First-principles data

Task: estimate the r2SCAN meta-GGA result for tetragonal MnBe2Si (manganese beryllium silicide) [#119].
Answer: E_f -0.25 eV per atom

Task: estimate the DFT (PBEsol) result for Cu3VSe4 [P-43m].
Answer: computed band gap 0.83 eV

Task: estimate the r2SCAN meta-GGA result for IrB2 [Pmmn].
Answer: G-modulus 107 GPa and elastic modulus (E) 286 GPa

Task: estimate the r2SCAN+U result for monoclinic Bi1 Co1 O5 P1 [#14].
Answer: computed band gap 3.71 eV

Task: estimate the r2SCAN meta-GGA result for tetragonal NdAgAs2 (neodymium silver arsenide) [#129] (remark: 4f moments left out).
Answer: magnetic moment 0.00 μB/atom

Q: What does r2SCAN meta-GGA give for La3Re2O10 [C2/m]?
A: The crystallographic density Dx is 7.87 g cm⁻³, the ΔE vs. competing phases is -24 meV per atom and the E_coh is 6.54 eV per atom.

Task: estimate the r2SCAN+rVV10 result for tetragonal SrLa5Se8 (strontium lanthanum selenide) [#82].
Answer: elongation of the Wulff shape 1, flatness of the Wulff construction 1.009, ⟨γ⟩_Wulff 0.81 J/m², formation energy of a 5 nm nanoparticle -2.186 eV per atom and equilibrium morphology sphericity 0.97

Q: What does r2SCANh give for triclinic Bi17In6GaO36 (bismuth indium gallium oxide) [#1] (spin-paired calculation)?
A: The E_f is -1.36 eV per atom.